DFT results

Crystal & Symmetry & Case & Theory & Remark & Result \\
\hline
a-In–Ga–Zn–O with cation ratio In:Ga:Zn = 3:2:1 & - & O atom (neighbours Ga at 1.83 Å (which has 4 O), In at 2.05 Å (5 O), In at 2.14 Å (6 O)), pristine, quenched model 1 & HSE06 ΔSCF on r2SCAN geometries & not checked against measurements; a learned potential made the glass & core-level O 1s binding-energy shift (relative to its element's mean in the defect-free film) 0.10 eV \\
bare amorphous Al2O3 surface & - & reaction Ru(EtCp)2 → Ru(EtCp)* + EtCp* (Ru(EtCp)2 = bis(ethylcyclopentadienyl)ruthenium), 1.11 nm² slab cell, gas phase at 10 Pa & transition-state theory on r2SCAN+rVV10 & this method missed its lab check on sticking probabilities; one patch of a glass that a learned potential made; the saddle covers only part of the step & log10 of the reverse rate constant in s⁻¹ (250 °C) 8.4 \\
HfI4 adsorbed on dried amorphous SiO2, with strained, exposed Si and 1.4 free OH per nm² & - & coverage 0.69 per nm², intact & r2SCAN+rVV10 & one small patch, and a learned potential made the glass; the surface is metastable, as it has a lower form; at best metastable, as a reacted form is lower in r2SCAN+rVV10 & shortest bond from adsorbate Hf to surface O 2.27 Å; shortest hydrogen bond (O-H···I, from the surface's H to the acceptor) 2.80 Å; largest change in Hf-I bond length on adsorption 0.101 Å \\
an isolated pair of neutral Ca and Zn atoms & - & lowest electronic state found, spin-unrestricted & scalar-relativistic CCSD(T) & unlike r2SCAN's & net number of unpaired spins (2.2 Å apart) 0.00; net number of unpaired spins (2.4 Å apart) 0.00 \\
a-InGaZnO4 at a low density of 4.75 g/cm³ & - & Zn atom (bonded to 3 O at 1.88 Å), pristine, quenched model 1 & HSE06 on r2SCAN geometries & such values missed their lab check; a learned potential made the glass & quadrupole coupling C_Q of ⁶⁷Zn 54.8 MHz \\
gaseous Mo(MeCp)2 & - & name: bis(methylcyclopentadienyl)molybdenum & B2GP-PLYP-D3(BJ)//ωB97X-D3(BJ) & - & vertical ionization energy 5.86 eV \\
the gas-phase reaction Ti(C5Me5)(OMe)3 + HF → Ti(C5Me5)F(OMe)2 + MeOH & - & - & transition-state theory on ωB97M-V//PBE0-D3(BJ) & not checked against measurements; the reactants first form a complex; the barrier from the reactants' complex may be much higher & log10 of the rate per molecule in s⁻¹ under 100 Pa of the co-reactant (200 °C) 4.4; log10 of the rate per molecule in s⁻¹ under 100 Pa of the co-reactant (300 °C) 4.0; log10 of the rate per molecule in s⁻¹ under 100 Pa of the co-reactant (400 °C) 3.7 \\
W on Ga's site near the interface of amorphous HfO2 on amorphous InGa3Zn2O8 & - & 4.0 Å into the amorphous InGa3Zn2O8 from interface 1 & r2SCAN & one site in one model; shallow levels aren't counted; includes a wider rearrangement of the stack & stable charge across the gap of amorphous InGa3Zn2O8 3 e \\
non-polar orthorhombic ZrO2 (space group Pbcn) co-doped with 12.5 cat.% In and 12.5 cat.% Ta & - & zero external stress, random alloy modelled by one Zr24In4Ta4O64 SQS & r2SCAN+rVV10 & - & effective coordination number of O 2.8; mean bond length of O 2.080 Å \\
interstitial H in a stack of amorphous HfO2 sandwiched between TiN(001) electrodes & - & 8.6 Å off the electrode's outermost plane at interface 1, located in a-HfO2, 8.6×10¹³ per cm² & r2SCAN & one site in one model & charge state at the electrode's Fermi level -1 e; number of Bader electrons that the electrode gains from the defect -0.44; Bader charge of the H atom -0.48 e; length of the H atom's shortest bond, to Hf 1.83 Å \\
a-In–Ga–Zn–O with cation ratio In:Ga:Zn = 10:1:1 & - & In atom (bonded to 5 O; 2.87 Å from the defect) at an O vacancy holding two H (charge 0; as two H on metals; the missing O was bonded to 3 In and 1 Zn; nearest metals In at 2.1 Å, In at 2.2 Å, Zn at 2.3 Å, In at 3.1 Å and In at 3.2 Å) & LAK on r2SCAN geometries & such values missed their lab check, which had only other elements; a learned potential made the glass & quadrupole coupling C_Q of ¹¹⁵In 262 MHz \\
gas-phase reaction P(OMe)3 → PH(OMe)2 + HCHO & - & - & r2SCAN-D4//PBE0-D3(BJ) & not checked against measurements & activation enthalpy at 298 K (one step) 245.2 kJ/mol \\
cyclo[C(CH2)CHCHCHCH] adsorbed on Pt(111) & - & - & RPBE//rev-vdW-DF2 & the same calculation in rev-vdW-DF2 missed its lab check & adsorption energy (negative if bound) -1.54 eV; formation energy (against CH4(g) and H2(g)) 6.90 eV \\
nitrided SiO2 on the polar faces of 4H-SiC & - & C atom (bonded to 3 Si at 1.81 to 1.85 Å; 1.6 Å from the defect's centre; 0.9 Å into the 4H-SiC from the interface at the C face (000-1) of 4H-SiC) at interstitial H (charge -1; 0.7 Å into the amorphous SiO2 from the interface at the C face (000-1) of 4H-SiC) in a stack & PBEsol ΔSCF on HSE06 geometries & atoms' shifts narrowly missed their lab check; one small model of the interface; the H stays a proton, with its electrons on the stack's own atoms & core-level C 1s binding-energy shift (relative to the mean line inside the 4H-SiC without the defect) -1.24 eV; initial-state part of the C 1s shift (relative to the mean line inside the 4H-SiC without the defect) -1.29 eV; final-state (screening) part of the C 1s shift (relative to the mean line inside the 4H-SiC without the defect) 0.05 eV \\
gas-phase dissociative ionization e⁻ + GaH2(NHtBu) → GaH2⁺ + NHtBu + 2 e⁻ & - & - & CCSD(T)//ωB97X-D3(BJ) & not checked against measurements & thermochemical threshold energy at 0 K 10.84 eV \\
dissociative ionization of gaseous BaCl by electron impact to form Ba⁺ + Cl + 2 e⁻ & - & - & PBE0-D3(BJ)//ωB97X-D3(BJ) & not checked against measurements & thermochemical threshold energy at 0 K 9.89 eV \\
an isolated pair of neutral Y and Sb atoms & - & lowest electronic state found, spin-unrestricted & scalar-relativistic r2SCAN & - & net number of unpaired spins (0.3 Å apart) 2; net number of unpaired spins (0.35 Å apart) 4; net number of unpaired spins (0.4 Å apart) 4; net number of unpaired spins (0.5 Å apart) 6; net number of unpaired spins (0.6 Å apart) 2; net number of unpaired spins (0.7 Å apart) 2 \\
reaction Si(CH3)3(N(C(CH3)(NCH3))(CH3))* → Me-amd* + Si(CH3)3* on Ru(0001) & - & Me-amd: N,N'-dimethylacetamidinate & harmonic transition-state theory on optB88-vdW//rev-vdW-DF2 & the same calculation in rev-vdW-DF2 missed its lab check on barriers & log10 of the forward rate constant in s⁻¹ (200 °C) 3.4; log10 of the forward rate constant in s⁻¹ (300 °C) 5.0; log10 of the forward rate constant in s⁻¹ (400 °C) 6.1; log10 of the backward rate constant in s⁻¹ (300 °C, per site at unit coverages) -3.2; log10 of the reaction probability per collision from the gas (300 °C) 0.0 \\
RhAl intermetallic & Pm-3m, no. 221 & free-standing wire, 0.48 nm across and running along [100],, 4 atoms per unit cell, composition Al2Rh2 & RPBE on rescaled r2SCAN geometries & this method missed its lab check on elements' work functions & work function 3.91 eV \\
amorphous In-Ga-Zn oxide (In:Ga:Zn = 1:3:2) & - & Ga atom (bonded to 4 O; 3.92 Å from the defect) at interstitial H (charge -1; as H on metal; nearest metals Zn at 1.9 Å, In at 1.9 Å, Ga at 2.6 Å, In at 2.8 Å and Zn at 2.8 Å) & r2SCAN & such values missed their lab check; a learned potential made the glass; usually not the lowest form at this charge; includes a lasting rearrangement of the glass & quadrupole coupling C_Q of ⁷¹Ga -19.9 MHz; field-gradient asymmetry η 0.73 \\
a-In–Ga–Zn–O with cation ratio In:Ga:Zn = 2:2:1 & - & Ga atom (bonded to 5 O at 1.90 to 2.06 Å), pristine, quenched model 3 & r2SCAN with semicore states & such values missed their lab check; a learned potential made the glass & quadrupole coupling C_Q of ⁷¹Ga -11.4 MHz \\
potassium–cadmium neutral-atom pair in isolation & - & μ < 0 if Cd is δ−, lowest-energy electronic solution found & scalar-relativistic r2SCAN & - & dipole moment (1.2 Å apart) -5.15 D; dipole moment (1.3 Å apart) -5.77 D; dipole moment (1.4 Å apart) -6.20 D; dipole moment (1.5 Å apart) -6.48 D; dipole moment (1.6 Å apart) -6.65 D; dipole moment (1.8 Å apart) -6.81 D \\
c-Si & - & Zn_Si–F_i pair, charge 0, spin 1/2, about Cs symmetry, nucleus: Si with 1 Zn at 2.32 Å and 3 Si at 2.32 to 2.35 Å, 4.12 Å from the atom with the most spin, mean of 2 alike & DD-PBE0 on HSE06 geometries & - & net spin on the atom (in its Voronoi cell) 0.044 electrons \\
gas-phase electron-impact dissociative ionization e + PbS2 → PbS⁺ + S + 2e & - & - & CCSD(T)//ωB97X-D3(BJ) & not checked against measurements & thermochemical threshold energy at 0 K 10.57 eV \\
NH2/NH-terminated β-Si3N4(10-10) (4.5 NH2 nm⁻², 4.5 NH nm⁻²) & - & band of the bend of NH bonded to two Si (mixed with the antisymmetric Si-N stretch of NH bonded to two Si; 6 modes per cell), 1.3 nm² supercell & r2SCAN+rVV10 & such values missed their lab check in r2SCAN+rVV10 & harmonic wavenumber (intensity-weighted mean) 1169 cm-1; harmonic wavenumber with D in place of H 975 cm-1 \\
polar orthorhombic (Pca21) Hf0.5Zr0.5O2 with Al on 6.25% of the cation sites and compensating vacancies on 1.56% of the O sites & - & ε_biax = -2%, (001) film, one Hf15Zr15Al2O63 SQS, monodomain, axes: 1 long, 3 along P (P = 0 in fluorite) & LDA & not checked against measurements & piezoelectric constant d33,f of a clamped film (along its normal) -1.36 pm/V \\
amorphous SiO2 sandwiched between Ru(0001) electrodes with 1.1 additional O atoms/nm² & - & O atom (bonded to 2 Si at 1.61 to 1.62 Å with an angle of 146°; 2.5 Å from the defect's centre; 3.5 Å into the amorphous SiO2 from the electrode's outer plane) at F on O's site (2.4 Å into the amorphous SiO2 from the electrode's outer plane) in a stack & PBEsol ΔSCF on r2SCAN geometries & atoms' shifts narrowly missed their lab check; one small model of the interface & core-level O 1s binding-energy shift (relative to the same atom without the defect) 0.60 eV; initial-state part of the O 1s shift (relative to the same atom without the defect) 0.46 eV; final-state (screening) part of the O 1s shift (relative to the same atom without the defect) 0.14 eV \\
(0001)-oriented LaF3 surface & - & reaction La* + 3 F* + 3 SiI4(g) → La vacancy + LaI3(g) + 3 SiFI3(g) at a top La atom (originally bonded to 9 F), surface unit cell of 1.33 nm² & RPBE//r2SCAN+rVV10 & r2SCAN+rVV10 missed its lab check on which materials etch & overall reaction energy per atom removed 2.08 eV \\
Ti(CH3CH(CH3)O)(CH3C(CH3)O) adsorbed on Si-terminated C49-TiSi2(021) (axes a < c < b) & - & - & rev-vdW-DF2 & this method missed its lab check; the surface itself rearranges & formation energy (against Ti(s), CH4(g), H2O(g) and H2(g)) 0.32 eV \\
clean silver (111) surface & - & ordered monolayer of the carboxylic acid C19H38O2 (R-COOH → RCOO* + ½ H2, R = octadecyl), 4.63 molecules/nm², 1 per cell & optB88-vdW on rev-vdW-DF2 geometries & this kind of calculation missed its lab check; such changes were mostly too negative; noisy by about 0.05 eV & change in work function on coating -0.45 eV \\
Si dangling bond back-bonded to three O atoms near the Si(001)/SiO2 interface, model 2 & - & 2.6 Å into the amorphous SiO2 from interface 1, total charge 0, reaction: Si• + H2 → Si-H + H & HISS & one path at one site in one model; the same calculation in HSE06 missed its lab check & energy of the transition state relative to the neutral dangling bond alone and H2 in the gas 0.71 eV; reaction energy from separated reactants to separated products 0.20 eV \\
subsurface interstitial O under the Si-terminated CoSi2(111) surface & - & the most weakly bound atom of an adsorbed layer of 4.0 O atoms/nm² (2 per cell), with the others left on the surface, most stable site 2.58 to 5.16 Å deep & rev-vdW-DF2 & a whole plane shifted sideways, so it may depend on the slab's size & height of O above the clean surface's top atoms -3.61 Å; distance from O to the nearest Si 1.70 Å; distance from O to the nearest Co 1.88 Å; distance from O to the nearest other O of the layer 5.92 Å; Bader charge of O -1.55 e \\